1. Hf2IrPd, film, in (001) orientation,, slab thickness of about 9 Å, indexed in the ordered cell, Ir atoms nearest the surface replaced with Ni: HSE06 hybrid DFT work function Φ 3.9 eV
2. (110)-oriented MgRh2Ta surface (space group P4/mmm, #123), 10.7 Å thin film: PBEsol+SOC work function Φ 4.5 eV
3. (100)-oriented GeLaNPd surface (space group P4/nmm, #129), 5.9 Å thin film: HSE06 hybrid DFT work function Φ 3.0 eV
4. (11-20)-oriented AgMgSc4Zn2 surface (space group R-3m, #166), 4.8 Å thin film: DFT-LDA work function Φ 3.2 eV
5. Hf3RhS6 (space group R-3), (11-20) surface, 6.1 Å film: r2SCAN+SOC work function Φ 4.8 eV
6. (10-10)-oriented Ir3Ru surface (space group P6_3/mmc, #194), 9.4 Å thin film: DFT-LDA work function Φ 5.8 eV
7. (10-10)-oriented GeHfNi surface (space group P6_3mc, #186), 7.0 Å thin film: DFT (PBEsol) work function Φ 4.9 eV
8. ZnP2 (space group Pna21), (010) surface, 5.1 Å film: r2SCAN+D3(BJ) work function Φ 5.0 eV
9. (110)-oriented BPdPt2 surface (space group Cmcm, #63), 9.7 Å thin film: r2SCAN+rVV10 work function Φ 5.4 eV
10. (100)-oriented AlCo2Zr2 surface (space group Immm, #71), 8.0 Å thin film: DFT-LDA work function Φ 4.5 eV
11. (11-20)-oriented Cs2F6Tc surface (space group P-3m1, #164), 12.4 Å thin film: vdW-DF3-opt2 work function Φ 4.2 eV
12. (100)-oriented BiGaO4 surface (space group Cmmm, #65), 9.9 Å thin film: DFT (PBEsol) work function Φ 7.1 eV